Simulation summary

With r2SCAN meta-GGA, we obtain for H4 Ti1 V1 in #123 a density of states at the Fermi level of 0.26 per eV per atom. Calculations on Cr1 O9 Sr3 Ta2 in #164 with r²SCAN+U yield a density of states at the Fermi level of 0.12 per eV per atom. With r2SCAN meta-GGA, we obtain for Au2 La8 Ni1 in #12 a density of states at the Fermi level of 0.88 per eV per atom. With r2SCAN meta-GGA, we obtain for Ba3 In2 Si3 in #63 a density of states at the Fermi level of 0.21 per eV per atom. With r2SCAN meta-GGA, we obtain for Ba2 Cu2 Mg3 in #12 a density of states at the Fermi level of 0.60 per eV per atom. With r2SCAN meta-GGA, we obtain for Se3 Ti2 in #167 a density of states at the Fermi level of 0.21 per eV per atom. With r2SCAN meta-GGA, we obtain for Al3 Pd2 Ti3 in #71 a density of states at the Fermi level of 0.52 per eV per atom. With r2SCAN meta-GGA, we obtain for Mg4IrPd2 in R-3m a density of states at the Fermi level of 0.32 per eV per atom. With r2SCAN meta-GGA, we obtain for Mg2 Pd13 in #2 a density of states at the Fermi level of 1.16 per eV per atom. With r2SCAN meta-GGA, we obtain for C4 Ni1 S8 Ta8 in #166 a density of states at the Fermi level of 0.21 per eV per atom. Calculations on SrVRuAs2 in I-4m2 with r2SCAN meta-GGA yield a density of states at the Fermi level of 0.35 per eV per atom. Calculations on Ca2 Fe1 Ge4 Ir3 in #115 with r2SCAN meta-GGA yield a density of states at the Fermi level of 0.51 per eV per atom. With r2SCAN meta-GGA, we obtain for Ag3 Au4 Pd4 in #71 a density of states at the Fermi level of 0.36 per eV per atom. Calculations on NbNi5Pt6 in Cmmm with r2SCAN meta-GGA yield a density of states at the Fermi level of 0.80 per eV per atom. With r2SCAN meta-GGA, we obtain for Ir1 Mg4 Ru1 Si2 in #187 a density of states at the Fermi level of 0.43 per eV per atom. Calculations on Hf1 Ni1 S3 Sr1 in #11 with r2SCAN meta-GGA yield a density of states at the Fermi level of 0.14 per eV per atom. Calculations on Ca6Pt2Ag in Immm with r2SCAN meta-GGA yield a density of states at the Fermi level of 0.54 per eV per atom. Calculations on Ag1 Au1 Ba1 Sb2 in #119 with r²SCAN+rVV10 yield a density of states at the Fermi level of 0.25 per eV per atom. Calculations on Bi2 In3 Sn2 in #71 with r²SCAN+rVV10 yield a density of states at the Fermi level of 0.53 per eV per atom. With r2SCAN meta-GGA, we obtain for Eu1 Pt2 Si2 in #139 a density of states at the Fermi level of 0.67 per eV per atom. With r2SCAN meta-GGA, we obtain for VCu2Zn3 in P4/mmm a density of states at the Fermi level of 0.23 per eV per atom. With r2SCAN meta-GGA, we obtain for Sc2Pt2Zn in P4/mbm a density of states at the Fermi level of 0.69 per eV per atom. With r2SCAN meta-GGA, we obtain for Na2CeTiS4 in P2/m a density of states at the Fermi level of 0.40 per eV per atom. Calculations on P2Te in C2/m with r²SCAN+rVV10 yield a density of states at the Fermi level of 0.32 per eV per atom. Calculations on La3 Ni4 Si2 in #12 with r2SCAN meta-GGA yield a density of states at the Fermi level of 0.79 per eV per atom. Calculations on Ni1 Rh2 Ru2 in #15 with r2SCAN meta-GGA yield a density of states at the Fermi level of 1.13 per eV per atom. Calculations on CaBe2Ge2-type NdNi2As2 with r2SCAN meta-GGA yield a density of states at the Fermi level of 0.34 per eV per atom. With r2SCAN meta-GGA, we obtain for Am4 S1 Se7 in #1 a density of states at the Fermi level of 0.98 per eV per atom. Calculations on N3 Ti2 Zr2 in #12 with r2SCAN meta-GGA yield a density of states at the Fermi level of 0.47 per eV per atom. With r2SCAN meta-GGA, we obtain for Ni6ZnB2 in Immm a density of states at the Fermi level of 0.46 per eV per atom. Calculations on Au4 Bi2 Ga1 Sb1 in #10 with r2SCAN meta-GGA yield a density of states at the Fermi level of 0.40 per eV per atom. Calculations on Au3 Ca1 Sr1 in #63 with r2SCAN meta-GGA yield a density of states at the Fermi level of 0.38 per eV per atom.